Q: What does r2SCAN give for interstitial O at the (8 9̄ 1 12)/(3 2 5̄ 1̄8) asymmetric grain boundary (64°) of hcp Ru (site ranked 12 of 159 from the most stable by a learned potential, 0.8 solute atoms per nm²) (remark: not checked against measurements; the solute changed the boundary's structure)?
A: The segregation energy, E_seg = E(segregated) − E(most stable site in bulk Ru) is -2.04 eV.